Computed values

HfSi2 (hafnium disilicide) (space group Cmcm), C49 structure, axes c < a < b, in shear on (010) along [001], other stresses relaxed / DFT-r2SCAN (remark: this method missed its lab check) / ideal shear strength (first maximum of the true stress): 15.5 GPa / ratio of ideal shear strength to shear modulus: 0.138
AlSb (aluminium antimonide) (space group F-43m), fully relaxed (111)[-1-12] shear deformation / DFT-r2SCAN (remark: this method missed its lab check) / ideal shear strength (first maximum of the true stress): 7.99 GPa / ratio of ideal shear strength to shear modulus: 0.297